{"compound": "SiGe(001)–YSe interface", "method": "DFT (r2SCAN)", "interface energy [J/m²]": 0.21}
{"compound": "In(101)/Hf-terminated orthorhombic perovskite-structured SrHfO3(010) interface", "method": "r2SCAN+rVV10 with HSE06 band edges", "electron barrier [eV]": 2.06}
{"compound": "AlGaN2(0001)–Pd3P interface", "method": "DFT (r2SCAN)", "interface energy [J/m²]": 1.31}
{"compound": "anti-ThCr2Si2-type La2BiO2(103) contact on tetragonal KInTe2(211)", "method": "r2SCAN+rVV10 with HSE06 band edges", "remark": "this method failed a lab check: a barrier's change between two metals on one substrate", "electron barrier [eV]": 0.24, "hole barrier [eV]": 1.37}
{"compound": "CdTc/a-HfO2", "method": "r2SCAN with HSE06 band edges", "remark": "a learned potential made the glass; doubtful", "hole barrier [eV]": 4.104}
{"compound": "C2 Ni5Ge3(110) on P-62m Pt2Ge(10-10)", "method": "r2SCAN+rVV10", "work of separation [J/m²]": 3.14, "shortest distance across [Å]": 2.40, "contact potential [eV]": -0.43}
{"compound": "H in an interstitial site at the interface between Sc3Si5(11-20) and the Si(001) substrate", "system": "incorporated dose: 0.56x10^14 at/cm2", "method": "DFT (r2SCAN)", "remark": "an idealized interface; this method failed its lab check", "segregation energy (from the interior of Si) [eV]": -1.61, "segregation energy (from the interior of Sc3Si5) [eV]": -0.01, "shift of the electron barrier (doped less clean) [eV]": 0.00}
{"compound": "orthorhombic CoB(210) contact on orthorhombic MoO3(100)", "method": "r2SCAN+rVV10 with HSE06 band edges", "remark": "this method failed a lab check: a barrier's change between two metals on one substrate", "electron barrier [eV]": 0.26, "hole barrier [eV]": 2.94}
{"compound": "junction between LaInO3 and BaSnO3 on LaInO3(001)", "method": "a dielectric-dependent hybrid + SOC", "remark": "this method failed a lab check: barrier for electrons", "electron barrier from the first layer into the second [eV]": -2.290, "observed": "the interface of BaSnO3 with LaInO3 (perovskite): conduction band offset 1.6 eV (in size, approximate)"}
{"compound": "cubic CdTe(110)/rhombohedral Al2O3(01-12) stack", "method": "r2SCAN+rVV10", "work of separation [J/m²]": 0.54, "shortest distance across [Å]": 2.38, "interface dipole [eV]": 0.32}
{"compound": "monoclinic Ag2SiS3(001)/orthorhombic CaBr2(010) stack", "method": "r2SCAN+rVV10", "work of separation [J/m²]": 0.20, "shortest distance across [Å]": 2.81, "interface dipole [eV]": 0.00}
{"compound": "orthorhombic GeSe(100)/cubic ScPdSb(110) stack", "method": "r2SCAN+rVV10", "work of separation [J/m²]": 0.90, "shortest distance across [Å]": 2.49, "interface dipole [eV]": -0.11}
{"compound": "cubic TiC(100)/tetragonal HgCdTe2(001) [zincblende (100)] stack", "method": "r2SCAN+rVV10", "shortest distance across [Å]": 2.43, "interface dipole [eV]": -0.18}
{"compound": "crystalline TaTc/a-Al2O3", "method": "DFT (r2SCAN)", "remark": "a learned potential made the glass; this method failed its lab check", "effective work function [eV]": 4.229}
{"compound": "W3La/a-SiO2", "method": "r2SCAN with HSE06 band edges", "remark": "a learned potential made the glass; doubtful", "hole barrier [eV]": 5.937}
{"compound": "trigonal ZrSe2(0001)/rhombohedral Ga2O3(0001) stack", "method": "r2SCAN+rVV10 with HSE06 band edges", "valence offset (film less substrate) [eV]": 1.39, "conduction offset (film less substrate) [eV]": -2.39}